Calculated properties

1. SnMoF6 (C2/m): r²SCAN+U shifted to the HSE06 gap calculated onset above band gap 2.54 eV, onset of direct absorption at 10 per μm 4.83 eV, direct absorption at 589 nm 0.092 per μm, efficiency of an ideal solar cell 0.5 μm thick by direct absorption 3.2 %
2. SrCo4Al8 (I4/mmm): DFT (r2SCAN) quadrupole coupling size (Co) 22.5 MHz, highest NQR line (Co) 4.42 MHz
3. Nb4VS8 (P63/mmc): DFT (r2SCAN) bulk modulus 87 GPa
4. ScPuO5 (C2/c): r²SCAN+U sizes of spin moments (with spin-orbit coupling, Pu) 0.98 μB
5. Ti2AgN (R-3m): DFT (r2SCAN) nearest neighbours (Ti–N) 2.07 Å, nearest neighbours (Ti–Ag) 2.91 Å
6. K2NaPaTe4 (P2/m): r²SCAN+rVV10 electron mass (along b) 3.4 m_e
7. Sr2GaSbO6 (I4/m): DFT (r2SCAN) electron mass (in the ab plane) 0.32 m_e, electron mass (along c) 0.28 m_e
8. C10H4O9Sr2 (C2/c): r²SCAN+rVV10 formation energy -1.21 eV per atom
9. UIrB3 (P63/mmc): DFT (r2SCAN) volume 11.5 Å³ per atom
10. Na2BiAsTe4 (P2/m): r²SCAN shifted to the HSE06 gap + SOC refractive index at long wavelengths 4.11, electronic permittivity 16.9, refractive index at 589 nm 5.14, birefringence at long wavelengths 0.787, birefringence at 589 nm 0.688, onset of direct absorption at 1 per μm 1.16 eV
11. CuPdTeO6 (C2/c): DFT (r2SCAN) volume 11.2 Å³ per atom
12. La2GeMoO8 (I-4): r²SCAN shifted to the HSE06 gap onset of direct absorption at 1 per μm 4.07 eV, calculated onset above band gap 0.15 eV, onset of direct absorption at 10 per μm 4.15 eV, direct absorption at 589 nm 0.00 per μm, efficiency of an ideal solar cell 0.5 μm thick by direct absorption 0.0 %